Simulation summary

| crystal | space group | system | theory | remark | defect formation enthalpy ΔHf [eV] |
|---|---|---|---|---|---|
| Sc6Si2Te3Se | P-1, No. 2 | neutral Se on the Te site (site 1 of 2), 36-atom cell, from the pure elements | PBEsol | - | -0.8 |
| GaBP2 | P-4m2, No. 115 | neutral H at an interstitial site, 32-atom cell, from the pure elements | HSE06 | doubtful: it includes the strain energy of another functional's geometry | 1.4 |
| Ti2NbCr3N6 | P3m1, No. 156 | neutral missing N atom (site 3 of 6), 48-atom cell, from the pure elements | r²SCAN | - | 2.8 |
| ordered Ge1.5Si3.5C | P3m1, No. 156 | neutral Ge on the Si site (site 1 of 7), 36-atom cell, from the pure elements | r²SCAN | - | 0.2 |
| Al3InAs3Sb | C2, No. 5 | neutral missing As atom (next to 2 Al and 2 In), 48-atom cell, from the pure elements | HSE06 | doubtful: it includes the strain energy of another functional's geometry | 3.5 |
| AlBN2 | P3m1, No. 156 | neutral missing B atom, 36-atom cell, from the pure elements | PBEsol+D3(BJ) | doubtful: it includes the strain energy of another functional's geometry | 6.8 |
| Sn5AgAu6 | Pm, No. 6 | neutral missing Sn atom (site 5 of 5), 24-atom cell, from the pure elements | r²SCAN | - | 1.3 |
| ordered Sn0.5Ge0.5Se2 | P-42c, No. 112 | neutral missing Ge atom, 24-atom cell, from the pure elements | r²SCAN+D3(BJ) | doubtful: it includes the strain energy of another functional's geometry | 1.6 |
| ZnPdSrGe2 | I-4m2, No. 119 | neutral He at an interstitial site, 25-atom cell, from the pure elements | SevenNet-l3i5 (machine-learned potential) | - | 0.5 |
| Bi5SbSe3Te6 | - | neutral Te vacancy (site 5 of 6) in a sheet, 30-atom cell, from the pure elements | PBEsol | - | 1.6 |
| Pt2NiGa | P4/mmm | neutral Pt-on-Ga antisite, 32-atom cell, from the pure elements | LDA | doubtful: it includes the strain energy of another functional's geometry | 1.9 |
| Ca2SrTeO6 | R-3, No. 148 | neutral Sr on the Ca site, 40-atom cell, from the pure elements | r²SCAN | - | 0.0 |
| SnC | P3m1, No. 156 | neutral native Sn interstitial, 30-atom cell, C-rich | r²SCAN | - | 6.8 |
| AlIn2Sc4N7 | Cm, No. 8 | neutral missing In atom (site 2 of 2), 42-atom cell, from the pure elements | SevenNet-l3i5 (machine-learned potential) | - | 2.2 |
| HfTaC2 | R-3m | neutral Hf vacancy, 28-atom cell, from the pure elements | PET-OMat-S (machine-learned potential) | - | 5.8 |
| elpasolite LaNaCs2Cl6 | Fm-3m, No. 225 | neutral native Cl interstitial, 30-atom cell, from the pure elements | PET-OMat-S (machine-learned potential) | doubtful: the cell's symmetry or starting geometry may have kept it from a lower structure | 0.8 |
| ZrNbGe2Sb2 | P4mm | neutral Zr-on-Ge antisite, 24-atom cell, from the pure elements | PET-MAD-S 1.6 (machine-learned potential) | - | 1.9 |
| Ta2Hf2C3 | R3m, No. 160 | neutral missing Ta atom (3-fold site), 28-atom cell, from the pure elements | r²SCAN | - | 4.4 |
| Ti7CN6 | C2/m, No. 12 | neutral missing Ti atom (site 1 of 4), 42-atom cell, from the pure elements | PBEsol | - | 4.8 |
| TiNb3Hf3C7 | Cm, No. 8 | neutral missing Hf atom (site 1 of 3), 42-atom cell, from the pure elements | r²SCAN+SOC | doubtful: it includes the strain energy of another functional's geometry | 7.9 |
| Ba2P7Br | P21/m | neutral P vacancy (site 5 of 5), 40-atom cell, from the pure elements | r²SCAN | - | 1.7 |
| Hg2Cd4Se5Te | P3m1, No. 156 | neutral missing Hg atom (site 1 of 2), 48-atom cell, from the pure elements | PBEsol | doubtful | 2.0 |
| AuSr2Sb | P4/mmm, No. 123 | neutral missing Sr atom, 32-atom cell, from the pure elements | HSE06 | doubtful: it includes the strain energy of another functional's geometry | 2.6 |
| Au4Sr2Ge3As | P-4m2, No. 115 | neutral missing Au atom (site 1 of 3), 30-atom cell, from the pure elements | HSE06 | doubtful: it includes the strain energy of another functional's geometry | 1.1 |